Simulation summary

According to hybrid DFT (HSE06), In3GaP2Sb2 in C2/m (on the lattice of In3GaAs2Sb2) has a calculated Eg of 0.00 eV.
According to GW (G₀W₀@r2SCAN), wurtzite BeSe has a calculated Eg of 4.57 eV. In experiments on BeSe (F-43m), the band gap is 4.0 eV.
According to LDA (VWN), ullmannite-type IrSbS has a calculated Eg of 1.37 eV.
According to hybrid DFT (HSE06), GaAlNAs in P3m1 (at 9 GPa) has a calculated Eg of 0.00 eV.
According to M08-HX, MgSe in Pmmn has a calculated Eg of 5.54 eV. Measurements on MgSe (zinc blende, F-43m) find a band gap of 4.05 eV (300 K).
According to hybrid DFT (HSE06), SrLu2S2H4 in I4/mmm has a calculated Eg of 1.22 eV.
According to WC, KLaTe2 in R3m has a calculated Eg of 1.67 eV.
According to hybrid DFT (HSE06), Sc4Se5S in Fdd2 has a calculated Eg of 1.33 eV.